DFT results

tetragonal Ir7Al in I4/mmm, #139, on the lattice of Ni7Al
functional: DFT-LDA
density of states within about 0.2 eV of the Fermi energy: 0.501 states/eV per atom

tetragonal ZrRu2N in P4/nmm, #129
functional: HSE06 hybrid DFT
density of states within about 0.2 eV of the Fermi energy: 0.390 states/eV per atom
spin polarization near E_F: -32.50 %
largest local spin magnetic moment μ_spin: 0.972 Bohr magnetons

rhombohedral In2CoNiSn2 in R3m, #160, -0.8% biaxial strain in the (11-20) plane
functional: r²SCAN-L
density of states within about 0.2 eV of the Fermi energy: 0.569 states/eV per atom

hexagonal Hf3Zr3PdSb2 in P-62m, #189, +4.5% biaxial strain in the (0001) plane
functional: r2SCAN meta-GGA
density of states within about 0.2 eV of the Fermi energy: 0.507 states/eV per atom
strain energy: 59.58 meV/atom
mean in-plane stress (negative in compression): 9.450 GPa